Computed values

With r²SCAN-D4/SMD//B3LYP-D4, we obtain for the aqueous cleavage of the Si-Si bond of SiH(OH)-SiH2 in the ring SiH(OH)(SiH2)3 (a cluster model of amorphous silicon) by HF2⁻ (3 further explicit waters, etchant at 1 mol/L, associative path) (remark: this method missed its lab check; the change with temperature is unreliable) a log10 of the Eyring rate per bond in s⁻¹ (80 °C, 1 mol/L of etchant) of 5.4.
Calculations on the aqueous cleavage of the Si-O bond of SiH-O at a corner of the cage Si4O6, whose other corners bear H (a cluster model of hydrogen silsesquioxane) by acid hydrolysis with H3O⁺ (3 extra explicit H2O, [etchant] = 1 M, associative pathway) with PBE0-D3(BJ)/SMD//B3LYP-D4 (remark: this method missed its lab check; the change with temperature is unreliable; probably too high, as the hydronium must stay beside the bond) yield a log10 of the Eyring rate per bond in s⁻¹ (80 °C, 1 mol/L of etchant) of 1.8 and a log10 of the Eyring rate per bond in s⁻¹ (160 °C, 1 mol/L of etchant) of 2.0.
With PBE0-D3(BJ)/SMD//B3LYP-D4, we obtain for the breaking of the Si-N bond by HF2⁻(aq) in SiN_x modeled as the cluster Si(NH2)2F-NHSiH3 (4 extra explicit H2O, [etchant] = 1 M, associative pathway) (remark: this method missed its lab check; the change with temperature is unreliable; probably overstates the barrier, as another protonated group would leave first; another path, with a much lower barrier, may be taken instead; ωB97M-V's Si-N barriers are far below those from measured etch rates) a log10 of the Eyring rate per bond in s⁻¹ (80 °C, 1 mol/L of etchant) of 5.0.
Calculations on HF-assisted hydrolysis of the Si–F bond in Si(OSiH3)(OH)2–F (a cluster model of fluorinated SiO2) in aqueous solution (3 extra explicit H2O, [etchant] = 1 M, associative pathway) with PBE0-D3(BJ)/SMD//B3LYP-D4 (remark: this method missed its lab check; the change with temperature is unreliable) yield a log10 of the Eyring rate per bond in s⁻¹ (80 °C, 1 mol/L of etchant) of -0.1.
Calculations on the oxidative attack of H2O2 on the Ga–As bond of the Ga(OH)2(H2O)–AsH2 cluster model of GaAs in water (2 additional explicit water molecules, 1 M etchant, stepwise oxidation) with PBE0-D3(BJ)/SMD//B3LYP-D4 (remark: this method missed its lab check; the change with temperature is unreliable; B3LYP-D4 and ωB97M-V disagree, so the saddle may be misplaced; the metal has fewer neighbors than in many solids, so may react far more easily than its film; the metal may hold too few waters; ωB97M-V's barriers on metals are below measured ones) yield a log10 of the Eyring rate per bond in s⁻¹ (80 °C, 1 mol/L of etchant) of -0.5.
With ωB97M-V/C-PCM//B3LYP-D4, we obtain for borosilicate glass B-O scission by HF (aqueous, cluster model BF2-OSi(OH)3) (3 extra explicit H2O, [etchant] = 1 M, associative pathway) (remark: this method missed its lab check; the change with temperature is unreliable; rough, as its top isn't a saddle) a log10 of the Eyring rate per bond in s⁻¹ (80 °C, 1 mol/L of etchant) of 1.1.
Calculations on hydrolytic Si–N scission by the acid H3O⁺(aq) in a Si(OH)3-NH2 cluster representing silicon nitride (1 further explicit water, etchant at 1 mol/L, associative path) with PBE0-D3(BJ)/SMD//B3LYP-D4 (remark: this method missed its lab check; the change with temperature is unreliable; with so few waters the separated reactants lie too high, so the etchant seems too reactive; ωB97M-V's Si-N barriers are far below those from measured etch rates) yield a log10 of the Eyring rate per bond in s⁻¹ (80 °C, 1 mol/L of etchant) of 6.8 and a log10 of the Eyring rate per bond in s⁻¹ (160 °C, 1 mol/L of etchant) of 8.0.
Calculations on the aqueous cleavage of the Ge-H bond of GeH(GeH3)2-H (a cluster model of germanium) by F⁻ with NH4⁺ (3 additional explicit water molecules, 1 M preassociated etchant, direct pathway without adduct formation) with ωB97M-V/C-PCM//B3LYP-D4 (remark: this method missed its lab check; the change with temperature is unreliable; ωB97M-V's barriers for Ge and SiGe are far above those from measured etch rates) yield a log10 of the Eyring rate per bond in s⁻¹ (80 °C, 1 mol/L of preassociated etchant) of -12.6.